alpha-quartz SiO2 [No. 154], sulfur–vacancy defect pair (SO–VO), net magnetization 1 μB (q = +1), 0 μB (q = 0), metastable geometry for q = +1
functional: DD-r²SCAN
remark: one charge is never the lowest (negative U); such values missed their lab check
Franck–Condon energy E_FC in final charge state +1, from the ground-state geometry of initial charge state 0: 1.13 eV
S_HR in charge state +1, from the geometry of charge state 0: 22
effective vibrational quantum ħΩ at charge +1 along the generalized coordinate Q between charge states +1 and 0: 41 meV
Franck–Condon energy E_FC in final charge state 0, from the ground-state geometry of initial charge state +1: 1.18 eV
S_HR in charge state 0, from the geometry of charge state +1: 21
effective vibrational quantum ħΩ at charge 0 along the generalized coordinate Q between charge states +1 and 0: 46 meV

bare α-Al2O3(0001), Si atom (in SiH2; bonded to 2 H, and to 3 O of the surface) of reacted SiH2Cl2 (split into SiH2 (on O) and 2 × Cl (on Al)), coverage 0.73 per nm²
functional: PBEsol ΔSCF on r²SCAN+rVV10 geometries
remark: its lab check passed, but had no case like this; other products may be lower
Si 2p3/2 XPS peak position on a binding-energy scale zeroed at the adsorbate-free surface's vacuum level and calibrated with one measured line: 106.43 eV

the gas-phase ion-pair formation e⁻ + MoF3Cl2 → MoF2Cl2⁺ + F⁻ + e⁻
functional: ωB97M-V//ωB97X-D3(BJ)
remark: not checked against measurements
thermochemical threshold at 0 K: 9.45 eV

tungsten vacancy in free-standing single-layer 2H-WSe2
functional: HSE06
remark: not checked against measurements
E_f(q = 0), μ_W = μ(bcc W): 6.10 eV
neutral-state formation energy at the W-rich chemical potential limit: 6.10 eV
neutral-state formation energy at the Se-rich chemical potential limit: 4.15 eV

isolated TiO2(100) slab of 10 cation planes built from the α-PbO2-like Pbcn phase, indices in the a, b, c = 4.5, 5.5, 4.9 Å setting, adsorbate-free
functional: r²SCAN+rVV10
remark: not checked against measurements; the k-mesh can miss a band edge
IP (average of both sides): 8.15 eV
mean electron affinity of the two faces: 5.10 eV
calculated band gap (counting any surface states): 3.05 eV

CHC* dissociation into CH* and C* on the Si-terminated NiSi2(111) surface
functional: RPBE//rev-vdW-DF2
remark: not checked against measurements
ΔE of reaction with adsorbates at infinite separation: 1.23 eV

electron-induced loss of a singly charged chlorine cation from gas-phase TiCl(NH2) leaving neutral Ti(NH2) and 2 free electrons
functional: ωB97M-V//ωB97X-D3(BJ)
remark: not checked against measurements
thermochemical threshold at 0 K: 18.07 eV

the reaction cyclo[C(C)CHCHCHCH]* + O* → cyclo[C(C)CCHCHCH]* + OH* on Rh(111)
functional: optB88-vdW//rev-vdW-DF2
remark: not checked against measurements
ΔE of reaction with adsorbates at infinite separation: 0.84 eV

the gas-phase dissociative ionization e⁻ + GeMe3(OtBu) → GeMe3⁺ + OtBu + 2 e⁻
functional: ωB97M-V//ωB97X-D3(BJ)
remark: not checked against measurements
thermochemical threshold at 0 K: 10.25 eV

beta-Si3N4 [P63/m], Ge on Si's site, net spin 0 μB at charge 0 and 1 μB at charge -1
functional: HSE06
remark: one charge is never the lowest (negative U); such energies were too low in their lab check
vertical absorption energy for exciting an electron from the defect at charge -1 to the conduction band: 1.79 eV
vertical PL energy, valence band hole captured by the defect at q = -1: 3.98 eV

AlNi [No. 221], freestanding 0.72-nm-thick (100)-oriented thin film, conduction along [010] at 300 K, 5 layers of atoms, each face ending in aluminum
functional: RPBE on rescaled r²SCAN geometries
remark: not checked against measurements; a slightly lower magnetic state may exist
width-normalized ballistic conductance at ΔE_F = -0.2 eV: 9.11 G₀/nm
width-normalized ballistic conductance at ΔE_F = -0.1 eV: 10.5 G₀/nm
width-normalized ballistic conductance at ΔE_F = +0.1 eV: 12.5 G₀/nm
width-normalized ballistic conductance at ΔE_F = +0.2 eV: 12.7 G₀/nm

Al2Au [No. 225], CaF2-type, under uniaxial tensile stress along [110]
functional: r²SCAN
interatomic distance of the most elongated Au-Al neighbor pair at 0% strain in tension: 2.600 Å
interatomic distance of the most elongated Au-Al neighbor pair at 1% strain in tension: 2.607 Å
interatomic distance of the most elongated Au-Al neighbor pair at 2.5% strain in tension: 2.621 Å
interatomic distance of the most elongated Au-Al neighbor pair at 5% strain in tension: 2.650 Å
interatomic distance of the most elongated Au-Al neighbor pair at 7.5% strain in tension: 2.684 Å
interatomic distance of the most elongated Au-Al neighbor pair at 10% strain in tension: 2.722 Å

Al(Me-amd) adsorbed on Al/Rh-terminated RhAl(110), Me-amd: N,N'-dimethylacetamidinate
functional: rev-vdW-DF2
remark: this method missed its lab check
formation energy w.r.t. Al(s) + CH4(g) + NH3(g) + H2(g): 1.61 eV

Gd-Ta co-doped m-Hf0.5Zr0.5O2 (P21/c), 3.12 cat% Gd and 3.12 cat% Ta, unstressed, disorder represented by a single Hf15Zr15GdTaO64 quasirandom cell
functional: r²SCAN+rVV10
effective coordination number of gadolinium: 6.8
mean bond length around Gd: 2.277 Å
effective coordination number of hafnium: 6.7
mean bond length around Hf: 2.129 Å
effective coordination number of zirconium: 6.7
mean bond length around Zr: 2.141 Å

gaseous GaH2I⁻, doublet, anion of: dihydridoiodogallium
functional: ωB97X-D3(BJ)
mode 1 harmonic frequency (6 modes sorted low to high): 182 cm^-1
mode 2 harmonic frequency (6 modes sorted low to high): 470 cm^-1
mode 3 harmonic frequency (6 modes sorted low to high): 568 cm^-1
mode 4 harmonic frequency (6 modes sorted low to high): 716 cm^-1
mode 5 harmonic frequency (6 modes sorted low to high): 1752 cm^-1
mode 6 harmonic frequency (6 modes sorted low to high): 1764 cm^-1

an N dangling bond (backed by two Si) near the interface of Si3N4 on the polar faces of GaN, 2.7 Å into the amorphous Si3N4 from interface 1, the Ga face, (0001), of GaN against Si3N4, total charge 0, reaction: N• + H2 → N-H + H
functional: HISS
remark: one path at one site in one model; the bonds that change differ from those named; the released atom ends up bonded, not free; not checked against measurements
forward activation energy: 0.68 eV
reverse energy barrier: 2.27 eV
ΔE = E_final − E_initial: -1.60 eV